DFT results

Task: estimate the HSE06 result for HgBeSe2 (mercury beryllium selenide) (space group I-42d, tetragonal).
Answer: mean atomic volume 22.3 Å3/atom